Calculated properties

Task: estimate the r2SCAN-L result for a neutral V_Zn center in Y2CuZnAs2O2 (space group P-4m2, tetragonal) (32-atom cell).
Answer: average DOS within approximately ±0.4 eV of the Fermi level 0.312 states/eV per atom

Q: What does r2SCAN+SOC give for Hf4InSn (space group P4/mcc, tetragonal)?
A: The average DOS within approximately ±0.4 eV of the Fermi level is 0.704 states/eV per atom.

Task: estimate the LDA result for a neutral Ba_i center in BaPd3Ga4 (space group P4/mmm, tetragonal) (32-atom cell).
Answer: average DOS within approximately ±0.4 eV of the Fermi level 0.466 states/eV per atom

Q: What does r²SCAN give for Ru3RhAl4 (space group P4/mmm) (remark: doubtful)?
A: The average DOS within approximately ±0.4 eV of the Fermi level is 0.544 states/eV per atom.

Task: estimate the PBEsol result for Nb substituting for Co in delafossite PdCoO2 (space group R-3m) (14.3% Nb) (remark: doubtful: the average over energy may be far from the value at the Fermi level itself, and can even change the other way).
Answer: average DOS within approximately ±0.4 eV of the Fermi level 0.420 states/eV per atom

Q: What does HSE06 give for a Cd_Al center (13-fold site) in Co3CuAl4 (space group P4/mmm, tetragonal) (1 in 16)?
A: The average DOS within approximately ±0.4 eV of the Fermi level is 0.218 states/eV per atom.

Task: estimate the PBEsol result for a neutral N interstitial in Nb2RuPd5 (space group Pbam) (32-atom cell).
Answer: average DOS within approximately ±0.4 eV of the Fermi level 0.543 states/eV per atom

Q: What does r2SCAN-L give for Zr2Ta3C5 (space group C2/m, monoclinic)?
A: The average DOS within approximately ±0.4 eV of the Fermi level is 0.277 states/eV per atom.

Task: estimate the rev-vdW-DF2 result for a neutral V_W center in TaWO4 (space group Cm, monoclinic) (36-atom cell).
Answer: average DOS within approximately ±0.4 eV of the Fermi level 0.259 states/eV per atom

Q: What does r2SCAN+SOC give for a neutral Si interstitial in La2Pt4AlSi3 (space group C222) (30-atom cell)?
A: The average DOS within approximately ±0.4 eV of the Fermi level is 0.416 states/eV per atom.

Task: estimate the r2SCAN+SOC result for a neutral Ti-on-Ru antisite (site 2 of 3) in Ti3Ta2NbRu6 (space group I4mm) (24-atom cell).
Answer: average DOS within approximately ±0.4 eV of the Fermi level 0.623 states/eV per atom

Q: What does mBEEF give for PbTe3 (space group P4/nmm)?
A: The average DOS within approximately ±0.4 eV of the Fermi level is 0.485 states/eV per atom.

Q: What does HISS give for a Zr_Ta center (4-fold site) in Ta5B2Ge (space group Fmmm, orthorhombic) (1 in 20)?
A: The average DOS within approximately ±0.4 eV of the Fermi level is 0.275 states/eV per atom.

Q: What does PBEsol give for HfTaCN (space group P3m1, trigonal)?
A: The average DOS within approximately ±0.4 eV of the Fermi level is 0.200 states/eV per atom.

Q: What does HSE06 give for Pd3AgSe6 (space group R3, rhombohedral) (remark: doubtful)?
A: The average DOS within approximately ±0.4 eV of the Fermi level is 0.329 states/eV per atom.

Task: estimate the OFR2 result for Cu3PSe4 (space group P-43m, cubic).
Answer: average DOS within approximately ±0.4 eV of the Fermi level 0.389 states/eV per atom